Simulation summary

Formula; Symmetry; System; Theory; Remark; Formation energy [eV per atom]
CGaV3; Cmcm; -; r²SCAN+SOC; doubtful: it includes the strain energy of another functional's geometry; -0.51
Zr4C2O; C2/m; -; r²SCAN+rVV10; -; -1.49
wolframite-type GaTaO4; P2/c; -; SOGGA; doubtful: it includes the strain energy of another functional's geometry; -2.48
CoNi2Si4V2; P3m1; -; r²SCAN+rVV10; doubtful: it includes the strain energy of another functional's geometry; -0.20
In2Ga4P5As; P3m1; -; SevenNet-0 (machine-learned potential); -; -0.32
P3SbSi2Zn2; C2; -; PBEsol; -; -0.19
Mn5Ta4W; P4/mmm; -; PBEsol; -; -0.21
AuCu8; Immm; -; r2SCAN; -; 0.01
CdMgSTe; Pmc2_1; -; LDA; doubtful: it includes the strain energy of another functional's geometry; -0.81
Ag4Pd3PtRh4; Cm; -; PBEsol; -; 0.12
Hf2S7SeSnZr; P1; -; rev-vdW-DF2; -; -1.33
NbTe6Ti2; C2/m; -; HSE06+D3(BJ); -; -0.69
Co4NiPd; P3m1; -; HSE06; doubtful: it includes the strain energy of another functional's geometry; -0.06
Y3CuO; Cmcm; -; BEEF-vdW; doubtful: it includes the strain energy of another functional's geometry; -1.30
AgAs2PdSr; P4/nmm; -; PET-OMat-S (machine-learned potential); -; -0.65
AuCuIr4Zn6; C2/m; -; PET-OMAD-S (machine-learned potential); -; -0.19
AlPd2Y3; P4/mmm; -; PET-OMAD-S (machine-learned potential); -; -0.72
LiNaO6Ru2; C2; -; HSE06; doubtful: it includes the strain energy of another functional's geometry; -1.11
AgInSr; P-62m; -; PBEsol; -; -0.39
NbW2Mo4; I4mm; -; PET-OMat-S (machine-learned potential); -; -0.04
alpha-osmium tetraphosphide; P2_1/c; -; MACE-MPA-0 (machine-learned potential); -; -0.40
Cd3Pd; P6_3/mmc; -; AM05; doubtful: it includes the strain energy of another functional's geometry; -0.22
Al8MoNiTaTi; P3m1; -; HSE06; doubtful: it includes the strain energy of another functional's geometry; -0.32
ScZrSnC; P63mc; -; PBEsol; -; -0.84
Hf3TiZn; Cmcm; -; r2SCAN; -; -0.06
BiNi2S; Pmma; two-dimensional (2D) nanosheet, 1 layer; vdW-DF2; doubtful: it includes the strain energy of another functional's geometry; -0.04
Co2Cu3NiW2; Fmmm; -; PBEsol; -; 0.31
CuHf5Te2Ti; Amm2; -; r2SCAN; -; -0.40
Mg2In3; R-3m; -; r2SCAN; -; -0.09
Al16Rh7Ti6; Fm-3m; -; rSCAN; doubtful: it includes the strain energy of another functional's geometry; -0.81
Ca2O3S3Ti2; Fmm2; -; r²SCAN+D3(BJ); doubtful: it includes the strain energy of another functional's geometry; -2.63
Pb5SnSe6; P2/m; -; LAK; doubtful: it includes the strain energy of another functional's geometry; -0.62